{"compound": "clean C54-TiSi₂(001)", "system": "C atom (in C2H6Ga; bonded to 3 H and Ga, and to Ti of the surface; one of 2 alike) of reacted GaMe3 (split into C2H6Ga (on Si and Ti) and CH3 (on Si and Ti)), areal coverage of 0.64 per square nanometer", "method": "r2SCAN on r2SCAN+rVV10 geometries", "remark": "the thin slab distorts; the surface is metastable, as it has a lower form; other products may be lower", "Bader charge of C (ground state) [e]": -0.41, "Bader charge of C (with the core hole, counting its charge) [e]": -1.22, "adsorbate's gain of Bader electrons with the core hole (which overstates the charge transfer)": 0.61}
{"compound": "amorphous indium gallium zinc oxide with an atomic ratio of In:Ga:Zn = 1:1:4", "system": "O atom (bonded to 4 Zn; 3.07 Å from the defect) at an O vacancy holding one H (charge -1; as H on metal; the missing O was bonded to 1 In, 1 Ga and 2 Zn; nearest metals Zn at 1.6 Å, In at 1.6 Å, Zn at 2.1 Å, Zn at 2.4 Å and Ga at 2.9 Å)", "method": "r²SCAN", "remark": "such values missed their lab check; a learned potential made the glass; it may ionize in a larger cell; metals trap two of the electrons, and in HSE06 such forms are almost never as stable as charge +1", "quadrupole coupling C_Q of ¹⁷O [MHz]": -2.48, "field-gradient asymmetry η": 0.79}
{"compound": "oxidation of the silicon model compound Si(SiH₃)₂(OH)–H at the Si–H bond with AcOOH in water", "system": "extra explicit H2O: 3, etchant: 1 mol/L, reaction type: multistep oxidation", "method": "B3LYP-D4/C-PCM", "remark": "this method missed its lab check", "Gibbs energy rise at 25 °C (between the two points that set ωB97M-V's barrier) [kJ/mol]": 81.4}
{"compound": "amorphous SiO₂ with a methylated surface, used as a model of SiOCH, having 2.8 Si-CH₃ and 1.4 OH per square nanometer", "system": "tris(acetylacetonato)ruthenium adsorbed on a full inhibitor layer of bis(dimethylamino)dimethylsilane (bound by SiMe2(NMe2)2 + H* → SiC4H12N* + C2H7N; 0.7 per nm²), lateral cell area: 1.45 nm²", "method": "optB88-vdW//r2SCAN+rVV10", "remark": "not checked against measurements; crowded by its periodic images; one patch of a glass that a learned potential made; the slab may have a lower form", "molecular adsorption energy (negative if bound) [eV]": -1.43}
{"compound": "Ge–H bond scission by HF(aq) in the GeH₂(SiH₃)–H cluster model of SiGe", "system": "reactants plus 3 explicit H2O, etchant conc. 1 M, direct non-adduct route", "method": "LC-ωPBE-D3(BJ)/SMD//B3LYP-D4", "remark": "this method missed its lab check; ωB97M-V's barriers for Ge and SiGe are far above those from measured etch rates", "Gibbs energy barrier at 25 °C (largest rise from the reactants or any minimum reached first) [kJ/mol]": 149.0, "log10 of the Eyring rate per bond in s⁻¹ (25 °C, 1 mol/L of etchant)": -13.3}
{"compound": "2×1-reconstructed Ge(100) with each dimer atom terminated by one H", "system": "reaction Ge-H* + SiMe3(NMe2) → Ge-NMe2* + SiHMe3 (ligand's swap with surface hydrogen), 1.28 nm² slab cell", "method": "r2SCAN+rVV10", "zero-point correction to the activation barrier (from the adsorbed state) [eV]": -0.03, "zero-point correction to the transition-state energy (relative to the separated reactants) [eV]": -0.02, "zero-point correction to the adsorption energy before reaction [eV]": 0.01, "zero-point correction to the reaction energy (from the separated reactants to the separated products) [eV]": 0.02}
{"compound": "Si(100)-p(2×2) (clean, buckled dimers)", "system": "C atom (in C6H18N3Sn; bonded to 3 H and N; one of 6 alike) of reacted Sn(NMe2)4 (split into C6H18N3Sn (on Si) and C2H6N (on Si)), areal coverage of 0.85 per square nanometer", "method": "HSE06 ΔSCF on r2SCAN+rVV10 geometries", "remark": "its lab check passed, but had no case like this; other products may be lower", "core-level C 1s binding energy (from the vacuum level of the adsorbate-free surface, calibrated to one measured line) [eV]": 290.83}
{"compound": "PH₂ + Br⁺ dissociation channel of isolated PH₂Br⁺", "method": "ωB97M-V//ωB97X-D3(BJ)", "remark": "not checked against measurements", "dissociation energy at 0 K [eV]": 4.88}
{"compound": "an O vacancy in amorphous In-Zn oxide (In:Zn = 1:2)", "system": "Fermi level at the conduction band minimum, against ½O2", "method": "HISS", "remark": "a learned potential made the glass; not checked against measurements; some of its traps are shallow in r2SCAN, and may ionise in a larger cell", "standard deviation over sites of the formation energy (charge 0) [eV]": 0.38}
{"compound": "a-InGaZnO₄ at a low density of 4.75 g/cm³", "system": "O atom (bonded to 1 In and 2 Ga; 3.30 Å from the defect) at interstitial H (charge -1; as H on metal; nearest metals In at 1.8 Å, Ga at 2.8 Å, In at 3.1 Å, In at 3.1 Å and Zn at 3.2 Å)", "method": "r²SCAN", "remark": "such values missed their lab check; a learned potential made the glass; usually not the lowest form at this charge", "quadrupole coupling C_Q of ¹⁷O [MHz]": 5.07, "field-gradient asymmetry η": 0.51}
{"compound": "Si-Ge bond-breaking step in wet etching of SiGe (modeled by the SiH(GeH₃)(SiH₃)-GeH₃ cluster) by liquid water", "system": "associative pathway in pure water, 3 extra explicit H2O", "method": "PBE0-D3(BJ)/SMD//B3LYP-D4", "remark": "this method missed its lab check; rough, as its top isn't a saddle; ωB97M-V's barriers for Ge and SiGe are far above those from measured etch rates", "Gibbs energy barrier at 25 °C (largest rise from the reactants or any minimum reached first) [kJ/mol]": 124.1, "log10 of the Eyring rate per bond in s⁻¹ (25 °C, in pure water)": -9.0}
{"compound": "amorphous Al₂O₃ with 7.2×10¹⁴ OH/cm²", "system": "reaction O-H* + AlMe3 → O-AlMe2* + CH4 (AlMe3 = trimethylaluminium) at a full inhibitor layer of (dimethylamino)trimethylsilane (bound by SiMe3(NMe2) + H* → SiC3H9* + C2H7N; 2.7 per nm²), lateral cell area: 1.11 nm²", "method": "optB88-vdW//r2SCAN+rVV10", "remark": "not checked against measurements; one patch of a glass that a learned potential made; the slab has a lower form", "transition-state energy (relative to the separated reactants) [eV]": -0.37, "activation barrier (from the adsorbed state) [eV]": 0.53, "shift of the transition-state energy by the inhibitor (inhibited less uninhibited surface, each at its best site) [eV]": 1.11, "reaction energy (from the separated reactants to the adsorbed products) [eV]": -2.49, "reaction energy (from the separated reactants to the separated products) [eV]": -2.27}
{"compound": "transition state of the gas-phase ligand exchange Pt(MeCp)(CH3)3 + Si2H6 → PtH(MeCp)(CH3)2 + CH3SiH2SiH3", "system": "singlet pathway", "method": "ωB97X-D3(BJ)", "Pt-C distance (breaking bond) [Å]": 2.14, "Pt-C Mayer bond order (breaking bond)": 0.86, "Si-H distance (breaking bond) [Å]": 1.64, "Si-H Mayer bond order (breaking bond)": 0.50, "Pt-H distance (forming bond) [Å]": 1.67, "Pt-H Mayer bond order (forming bond)": 0.41}
{"compound": "amorphous In-Ga-Zn oxide (In:Ga:Zn = 2:1:1)", "system": "H atom (of a hydroxyl; nearest O at 0.977 and 2.00 Å; its O has In at 2.18 Å (which has 5 O), In at 2.28 Å (6 O), In at 2.38 Å (5 O)) at interstitial H (charge +1; as a hydroxyl; nearest metals In at 2.6 Å, Ga at 2.6 Å, In at 2.7 Å, Ga at 2.8 Å and In at 2.8 Å)", "method": "r²SCAN", "remark": "such values missed their lab check, which had only other elements; a learned potential made the glass", "quadrupole coupling C_Q of ²H [MHz]": 0.262, "field-gradient asymmetry η": 0.04}
{"compound": "monoclinic hafnium dioxide", "space_group": "P2₁/c", "system": "Fe interstitial, lowest-energy structure on the migration pathway", "method": "GGA-PBEsol", "remark": "a rival form or path lies close; not checked against measurements", "relaxation volume (charge +3, Fermi level at the valence band top) [Å³]": 5.3, "relaxation volume (charge +3, Fermi level at the conduction band bottom) [Å³]": 9.8}
{"compound": "Co at the (11-22)[1-100] symmetric tilt grain boundary in hcp Ru", "system": "substituting for Ru, 4.23 solute atoms per nm²", "method": "r2SCAN + Landauer transport", "remark": "this method missed its lab check on pure metals' clean boundaries; the functionals differ widely on the added resistance; what a magnetic solute adds depends strongly on the functional; the functionals differ on the solute's moment; may not be converged", "specific resistance of one spin channel alone (spin up) [fΩ m²]": 1.10, "specific resistance of one spin channel alone (spin down) [fΩ m²]": 0.883}